Calculated properties

PBEsol+D3(BJ) gives MgZnO2 in R-3m (remark: doubtful: it includes the strain energy of another functional's geometry) a structural energy difference relative to the Pmn21 form of -67.14 meV per atom.